DFT results

r2SCAN+rVV10 gives one H2O molecule in SiO2 (amorphous, ordinary density, from bond switching) (saddle point at a single cell's diffusion bottleneck, whose center is 2.47 Å from the closest atom of the guest-free glass, closest contact d(H–O) = 1.75 Å) (remark: the glass is a bond-switching model; a lower path may be missing) a Bader charge of the molecule of -0.03 e, a longest bond length in the molecule of 0.967 Å, a largest displacement of an atom of the glass of 0.19 Å and a strain energy of the glass of 0.13 eV.